Q: What does PBE0-D3(BJ) on r²SCAN+rVV10 geometries give for the reaction Ge-O + HBr → Ge-Br + H-O of one molecule with one Ge-O bond in amorphous GeO2 (at one 1.74 Å bond picked for a low product, with the attacked Ge bonded to 4 O, and the leaving O to 2 Ge at an angle of 136° to the bond) (remark: not checked against measurements; a learned potential made the glass)?
A: The reactant complex energy with respect to the isolated molecule and the empty glass is -0.44 eV.

Q: What does PBE0-D3(BJ) on r²SCAN+rVV10 geometries give for the reaction Ta-N + CH3OH → Ta-OCH3 + H-N of one molecule with one Ta-N bond in amorphous-phase Ta₃N₅ (one reaction site selected for a low transition state, bond length 2.11 Å, 6 N on the attacked Ta, 4 Ta on the leaving N, angles to that bond at N of 95°, 119° and 148°) (remark: not checked against measurements; a learned potential made the glass; other bonds change too; the search is unsure in glasses with a metal)?
A: The reactant complex energy with respect to the isolated molecule and the empty glass is 0.27 eV.

Q: What does PBE0-D3(BJ) on r²SCAN+rVV10 geometries give for the reaction Si-CH3 + HBr → Si-Br + CH4 of one molecule with one Si-CH3 bond in hydrogenated amorphous silicon-carbon alloy (a-SiC:H) with 42 at.% H (model composition Si₄₀C₄₄H₆₀) (single typical site, bond length 1.89 Å, first shell of target Si: 4 C, of leaving C: 3 H and 1 Si, angles to the bond at C: 111°, 111°, 112°) (remark: not checked against measurements; the glass is a bond-switching model)?
A: The reactant complex energy with respect to the isolated molecule and the empty glass is 0.66 eV.

Task: estimate the rev-vdW-DF2 on r²SCAN+rVV10 geometries result for the reaction Si-N + HCl → Si-Cl + H-N of one molecule with one Si-N bond in amorphous-phase Si₄O₅N₂ (one bond selected for low ETS, r = 1.62 Å, CN(attacked Si) = 4 N, CN(leaving N) = 2 Si, θ(Si–N–Si) = 142°) (remark: not checked against measurements; a learned potential made the glass).
Answer: reactant complex energy with respect to the isolated molecule and the empty glass -0.40 eV

Q: What does rev-vdW-DF2 on r²SCAN+rVV10 geometries give for the reaction Si-O + NH3 → Si-NH2 + H-O of one molecule with one Si-O bond in amorphous-phase TiSi₂O₆ (for one 1.66 Å Si–O bond chosen for a low-energy transition state, attacked Si bonded to 4 O, leaving O bonded to 1 Si and 1 Ti with a bond angle of 142°) (remark: not checked against measurements; a learned potential made the glass; other bonds change too; the search is unsure in glasses with a metal; counted from a lower form of the glass)?
A: The reactant complex energy with respect to the isolated molecule and the empty glass is -0.18 eV.

Q: What does r²SCAN on r²SCAN+rVV10 geometries give for the reaction Si-O + CH3OH → Si-OCH3 + H-O of one molecule with one Si-O bond in amorphous SiOCN with 11% H (modelled as Si40O40N18C10H14) (at one 1.63 Å bond picked for a low transition state, with the attacked Si bonded to 4 O, and the leaving O to 2 Si at an angle of 144° to the bond) (remark: not checked against measurements; the glass is a bond-switching model)?
A: The reactant complex energy with respect to the isolated molecule and the empty glass is -0.45 eV.

Q: What does rev-vdW-DF2 on r²SCAN+rVV10 geometries give for the reaction Si-H + HBr → Si-Br + H2 of one molecule with one Si-H bond in Si₅₂N₅₆H₁₆ model of Si-rich a-SiN:H with 13% hydrogen content (at one Si–H bond of length 1.48 Å chosen for a low saddle-point energy, with nearest neighbours 1 H and 3 N for the attacked atom and 1 Si for the leaving atom) (remark: not checked against measurements; the glass is a bond-switching model)?
A: The reactant complex energy with respect to the isolated molecule and the empty glass is -0.40 eV.

Q: What does rev-vdW-DF2 on r²SCAN+rVV10 geometries give for the reaction Si-OH + HBr → Si-Br + H2O of one molecule with one Si-OH bond in amorphous Si₃₆O₇₅H₆ cell representing SiO₂ with one OH per six silicon atoms (at one 1.62 Å bond selected for low product energy, attacked Si coordinated by 4 O, leaving O by 1 H and 1 Si, Si–O–H angle 118°) (remark: not checked against measurements; the glass is a bond-switching model)?
A: The reactant complex energy with respect to the isolated molecule and the empty glass is -0.55 eV.

Task: estimate the PBE0-D3(BJ) on r²SCAN+rVV10 geometries result for the reaction La-O + H2 → La-H + H-O of one molecule with one La-O bond in amorphous-phase La₂O₃ (single typical site: bond length 2.41 Å, La under attack with 7 O neighbors, departing O with 3 La neighbors and angles to the bond of 104° and 122°) (remark: not checked against measurements; a learned potential made the glass; other bonds change too; the search is unsure in glasses with a metal; includes a lasting rearrangement of the glass).
Answer: reactant complex energy with respect to the isolated molecule and the empty glass 0.43 eV

Q: What does rev-vdW-DF2 on r²SCAN+rVV10 geometries give for the reaction Ge-Se + NH3 → Ge-NH2 + H-Se of one molecule with one Ge-Se bond in amorphous-phase GeSe (one selected typical bond of 2.4 Å, first shell of 2 Se and 2 Ge around the attacked Ge and 2 Ge around the departing Se, whose bond angle is 96°) (remark: not checked against measurements; a learned potential made the glass; other bonds change too)?
A: The reactant complex energy with respect to the isolated molecule and the empty glass is -0.21 eV.

Task: estimate the rev-vdW-DF2 on r²SCAN+rVV10 geometries result for the reaction Sr-O + NH3 → Sr-NH2 + H-O of one molecule with one Sr-O bond in amorphous-phase SrTiO₃ (for one 2.54 Å bond chosen for a low-energy transition state, attacked Sr bonded to 6 O, leaving O bonded to 1 Ti and 3 Sr at 98°, 109° and 133° to that bond) (remark: not checked against measurements; a learned potential made the glass; other bonds change too; the search is unsure in glasses with a metal).
Answer: reactant complex energy with respect to the isolated molecule and the empty glass -0.19 eV

Q: What does r²SCAN+rVV10 give for the reaction As-Se + HCl → As-Cl + H-Se of one molecule with one As-Se bond in amorphous As2Se3 (at one 2.4 Å bond picked as typical, with the attacked As bonded to 3 Se, and the leaving Se to 1 Se and 1 As at an angle of 97° to the bond) (remark: not checked against measurements; a learned potential made the glass; includes a lasting rearrangement of the glass)?
A: The reactant complex energy with respect to the isolated molecule and the empty glass is -0.44 eV.

Q: What does PBE0-D3(BJ) on r²SCAN+rVV10 geometries give for the reaction Si-O + HCl → Si-Cl + H-O of one molecule with one Si-O bond in SiOₓ (amorphous, x = 1.75, cell formula Si₄₀O₇₀) (single 1.65 Å Si-O bond singled out for a low TS, attacked Si center bearing 3 O and 1 Si, outgoing O attached to 2 Si with its other bond 135° from the one that breaks) (remark: not checked against measurements; the glass is a bond-switching model)?
A: The reactant complex energy with respect to the isolated molecule and the empty glass is -0.30 eV.

Q: What does rev-vdW-DF2 on r²SCAN+rVV10 geometries give for the reaction In-O + NH3 → In-NH2 + H-O of one molecule with one In-O bond in amorphous-phase InGaZnO₄ (at one 2.27 Å bond picked for a low product, with the attacked In bonded to 5 O, and the leaving O to 1 Ga, 2 Zn and 1 In at angles of 90°, 95° and 118° to the bond) (remark: not checked against measurements; a learned potential made the glass; other bonds change too; the search is unsure in glasses with a metal; includes a lasting rearrangement of the glass)?
A: The reactant complex energy with respect to the isolated molecule and the empty glass is 0.03 eV.

Q: What does r²SCAN+rVV10 give for the reaction Ge-Se + NH3 → Ge-NH2 + H-Se of one molecule with one Ge-Se bond in amorphous-phase GeSe₂ (one bond selected for low ETS, r = 2.4 Å, CN(attacked Ge) = 4 Se, CN(leaving Se) = 2 Ge, θ(Ge–Se–Ge) = 79°) (remark: not checked against measurements; a learned potential made the glass)?
A: The reactant complex energy with respect to the isolated molecule and the empty glass is -0.53 eV.

Task: estimate the r²SCAN+rVV10 result for the reaction S-S + HBr → S-Br + H-S of one molecule with one S-S bond in amorphous-phase GeS₂ (one 2.06 Å bond taken as representative, with the attacked S bonded to 1 S and 1 Ge and the leaving S bonded to 1 S and 1 Ge at an angle of 102° to the bond) (remark: not checked against measurements; a learned potential made the glass).
Answer: reactant complex energy with respect to the isolated molecule and the empty glass -0.50 eV

Q: What does PBE0-D3(BJ) on r²SCAN+rVV10 geometries give for the reaction P=O + H2 → P(H)-OH of one molecule with one P=O bond in phosphosilicate glass (P/Si molar ratio 0.125, simulated as Si₃₂P₄O₇₄) (representative site with d(P=O) = 1.45 Å, nearest-neighbour O at 1.45, 1.57, 1.58 and 1.58 Å from the attacked P, =O atom bound to 1 P) (remark: not checked against measurements; the glass is a bond-switching model)?
A: The reactant complex energy with respect to the isolated molecule and the empty glass is -0.13 eV.

Q: What does r²SCAN+rVV10 give for the reaction Si-CH3 + H2S → Si-SH + CH4 of one molecule with one Si-CH3 bond in amorphous carbon-doped silicon oxide (SiCOH) with a methyl/Si molar ratio of one third (represented by Si₃₀C₁₀O₅₅H₃₀) (scission of a representative 1.84 Å bond, with 3 O and 1 C around the attacked silicon and 3 H and 1 Si around the leaving carbon, whose other bonds lie 107°, 113° and 114° from it) (remark: not checked against measurements; the glass is a bond-switching model)?
A: The reactant complex energy with respect to the isolated molecule and the empty glass is -0.42 eV.

Task: estimate the r²SCAN on r²SCAN+rVV10 geometries result for the reaction Si-CH3 + H2S → Si-SH + CH4 of one molecule with one Si-CH3 bond in porous organosilicate glass (SiCOH) with two methyl groups to three Si (modelled as Si27C18O45H54) (at one 1.84 Å bond picked for a low transition state, with the attacked Si bonded to 3 O and 1 C, and the leaving C to 3 H and 1 Si at angles of 111°, 111° and 111° to the bond) (remark: not checked against measurements; the glass is a bond-switching model).
Answer: reactant complex energy with respect to the isolated molecule and the empty glass -0.21 eV